Computed values

HSE06 hybrid DFT gives PbSe4 (P1) (level: amset-hse06, length: 12, thickness: 3, oxide: 0.7, gates: 2, supply: 0.6, off: -8) a Fröhlich scattering rate for electrons or holes, whichever is lower of 70.0 per ps.